Simulation summary

| Compound | Space group | Case | Functional | Remark | Energy of the cheapest swap of two unlike atoms [eV] |
|---|---|---|---|---|---|
| Hf₂N₂Te | P4₂/nmc | elements: metals | r²SCAN | - | 10.69 |
| AgZn₂GaO₄ | I4̄2m | - | HSE06 | - | 0.22 |
| In3Te4 | R-3m | - | r2SCAN+rVV10 | - | 1.77 |
| Sc₂TiO₅ | P2₁/c | elements: metals | HSE06 | - | 0.26 |
| Mn₂Al₃Si₂ | Cm | - | r²SCAN | - | 0.20 |
| NiW₄S₈ | R3m | - | r²SCAN | - | 6.00 |
| SrAl₂Ge₂ | P3̄m1 | elements: metals | r²SCAN | - | 2.22 |
| α-manganese arsenide | P6₃/mmc | - | r²SCAN | - | 4.16 |
| Li₆AcSb₃ | R3̄m | elements: metals | r2SCAN+rVV10 | - | 2.41 |
| Mo₃Co₂Si₃ | Pm | - | r²SCAN | - | -0.39 |
| YCuAl | P-62m | elements: metals | r²SCAN | - | 0.77 |
| Fe₂TaGe | Fm3̄m | elements: metals | r²SCAN | - | 1.58 |
| MgWN₂ | P6̄m2 | elements: metals | r²SCAN | - | 5.01 |
| Hf₂FeIr₅B₂ | P4/mbm | elements: metals | r²SCAN | - | 1.05 |
| lanthanum disilicide (LaSi₂) | P4₂/mmc | - | r²SCAN | another defect is cheaper | 5.02 |
| CsCuSc₂Se₄ | Cmcm | elements: metals | r2SCAN+rVV10 | - | 1.83 |
| LaPt3Ga4 | P4/mmm | - | r²SCAN | - | 0.77 |
| OsPTe | P21/c | elements: metals | r²SCAN | - | 7.04 |
| K2Zn2HfSeS4 | C2/c | elements: metals | r²SCAN | - | 1.28 |
| Li15Au4 | I-43d | - | r²SCAN | - | 0.74 |
| Sr₄PdSe₃ | Cmcm | - | r2SCAN+rVV10 | another defect is cheaper | 4.27 |
| KSr3SbO6 | R-3c | elements: metals | r²SCAN | - | 0.49 |
| Zr₂N₂Po | P2₁/m | elements: metals | r2SCAN+rVV10 | another defect is cheaper | 9.61 |
| CaRuSb | P4/nmm | elements: metals | r²SCAN | - | 3.59 |